| crystal | space group | system | functional | remark | total spin population on the Hf atoms [electrons] | total spin population on the O atoms [electrons] | total spin population on the Sn atoms [electrons] | total spin population on the Sr atoms [electrons] |
|---|---|---|---|---|---|---|---|---|
| monoclinic HfO2 | P21/c | Sn on Hf's site next to Sr on Hf's site, charge -1, spin 1/2, about C1 symmetry | r²SCAN on HSE06 geometries | this charge is never the stable one | -0.02 | 1.01 | -0.01 | 0.01 |